1. Ta2NbGe6 (C222), (001) surface, 6.8 Å film: GGA-PBE average nearest-neighbor distance 2.659 Å, separation of the film's two opposite outermost atomic planes 4.896 Å, shortest interatomic distance d_min 2.588 Å